DFT results

SnPd₉Hf₂ in P4/mmm, No. 123
functional: AM05
near-Fermi-level density of states (DOS, window half-width ≈ 0.4 eV): 0.168 states/eV per atom

InAu₂Zr₃ in P4/mmm, No. 123, W_Zr (next to 4 Au, 4 In and 4 Zr), substituted fraction x = 1/12
functional: DFT (r2SCAN)
lattice parameter along the a axis: 3.095 Å
c-axis length: 12.50 Å
⟨dNN⟩ (dopant site, 12-fold coordination): 3.018 Å
relative change in volume per atom: -1.956 %